First-principles data

Compound; Method; Remark; Result
isolated Re atom on substrate-free 1T-HfS2 single layer with a cross-layer S vacancy pair on nearest-neighbour top and bottom sites; HSE06+rVV10 on r2SCAN+rVV10 geometries; "the same calculation in r2SCAN+rVV10 missed its lab check; a second code binds it more weakly"; "binding strength at the deepest site, measured from the isolated atom (positive if bound) 5.44 eV; relative energy of the permeation transition state (reference: isolated atom) -3.90 eV"
Mo adatom on a free-standing 1T-HfS2 monolayer containing a single top-layer S vacancy; HSE06+rVV10 on r2SCAN+rVV10 geometries; the same calculation in r2SCAN+rVV10 missed its lab check; "binding strength at the deepest site, measured from the isolated atom (positive if bound) 3.89 eV; relative energy of the permeation transition state (reference: isolated atom) -0.71 eV; energy at the most stable site relative to an adatom on the pristine sheet -0.83 eV; energy difference between the penetration transition state and an adatom on the pristine sheet, positive if the transition state is higher 2.35 eV"
Ni adatom on free-standing 1L 1H-WS2 with one top-face S atom exchanged for O; RPBE on r2SCAN+rVV10 geometries; the same calculation in r2SCAN+rVV10 missed its lab check; "binding strength at the deepest site, measured from the isolated atom (positive if bound) 2.36 eV; relative energy of the permeation transition state (reference: isolated atom) 2.52 eV; energy at the most stable site relative to an adatom on the pristine sheet 0.01 eV; energy difference between the penetration transition state and an adatom on the pristine sheet, positive if the transition state is higher 4.90 eV"
one Na atom on free-standing monolayer h-BN with a four-atom hole (one N and its three neighbours); r2SCAN+rVV10; this method missed its lab check; "binding strength at the deepest site, measured from the isolated atom (positive if bound) 4.61 eV; relative energy of the permeation transition state (reference: isolated atom) -4.44 eV; energy change on moving one Na atom from the bulk to its most stable site -3.48 eV; E_f of the penetration transition state (μ_Na = bulk Na) -3.30 eV; energy at the most stable site relative to an adatom on the pristine sheet -4.47 eV; energy difference between the penetration transition state and an adatom on the pristine sheet, positive if the transition state is higher -4.30 eV"